First-principles data

Crystal; Space group; System; Method; Result
Hf4PtS10; No. 12; -; N12-SX; theoretical band gap 2.09 eV
HfNb2Si2(100) slab; No. 127; 6.8 Å thin film; vdW-DF-C09; theoretical band gap 0.00 eV
Ba2CuO4Zn; No. 123; neutral point defect H_i, 32-atom cell, chemical potentials of the pure elements; r2SCAN+D3(BJ); defect formation energy 0.36 eV
C3Ga2Hf8N3; No. 164; neutral point defect Ga_C (site 1 of 2), supercell of 48 atoms; r2SCAN+D3(BJ)-ATM; density of states within about 0.4 eV of the Fermi level 0.275 states/eV per atom